Computed values

| crystal | symmetry | method | result | observed |
|---|---|---|---|---|
| Na2GeO3 | Cmc21 | HSE | computed minimum direct energy gap 5.16 eV; mass per unit volume 3.31 g/cm^3; formation energy ΔE_cp relative to the most competing phases -62 meV atom⁻¹ | density 3.31 g/cm³ (orthorhombic) |
| In2 Te6 Zn3 | C2 | HSE | computed minimum direct energy gap 1.77 eV | - |